Computed values

r2SCAN+rVV10 predicts that Ag2Cd5In4Se12 (I-4) has a hole effective mass in the heaviest direction of 2.43 m0, a splitting between the top two valence bands at the VBM of 0.00 eV, a smallest vertical gap to the next band up among states near the conduction band edge of 1.30 eV, a minimum energy spacing between the highest and second-highest valence bands near the band edge of 0.00 eV, an energy separation between the CBM and the opposite-spin conduction band edge of 0.00 eV and an energy separation between the VBM and the opposite-spin valence band edge of 0.00 eV.

r²SCAN predicts that KTaOCl3 (No. 10) has a formation energy per atom of -2.15 eV per atom.

Measurements on ZnO (P63mc) find a refractive index of 2.02 (hexagonal, anisotropic) and a size of the birefringence of 0.016 (hexagonal, at 589 nm). r2SCAN with independent particles and G0W0's gap, at long wavelengths predicts that wurtzite ZnO (P63mc) (gap: G0W0, wavelength: 589, thickness: 500) has a n(0) (IPA) of 1.91 and a static birefringence Δn (IPA) of 0.010.

r²SCAN predicts that YCoGe2 (No. 63) has a current spin polarization P (majority minus minority) of 0.0 %, a minimum directional plasma frequency of 2.71 eV, a largest plasma energy ħω_p along any direction of 5.65 eV, a ρλ of 13.7 10⁻¹⁶ Ω m², a ρ₀λ in the most favourable transport direction of 9.3 10⁻¹⁶ Ω m² and a ρλ along the worst axis of 38.9 10⁻¹⁶ Ω m².

r²SCAN gives Hf2Pd3AgIn2 (No. 115) a mean atomic volume of 17.9 Å³ per atom.

r²SCAN predicts that NiCr2Se3S (No. 8) has a m*_DOS,e of 2.32 m0, a lightest principal electron mass of 1.05 m0, an electron effective mass in the heaviest direction of 3.19 m0, an interband spacing to the next-higher band at the electron band edge of 0.31 eV, a hole density-of-states effective mass of 1.43 m0 and a minimum eigenvalue of the hole effective-mass tensor of 0.52 m0.

vdW-DF3-opt2 predicts that Li4AgH3 (R-3m) has a formation energy per atom of -0.39 eV per atom.

r2SCAN, from the optical spectrum gives Mg2ZnGa2 (P4/mbm) a Drude plasma energy ħω_p of 7.13 eV.